1. CoSi [Fm3̄m]: PBE electronic DOS in a window of about ±0.2 eV centered on the Fermi energy 0.713 states/eV per atom, average Fermi velocity 4.521 10⁵ m/s
2. BeCd₃S₃Se [R3m]: PET-OMAD-S (machine-learned potential) V/N 23 A^3/atom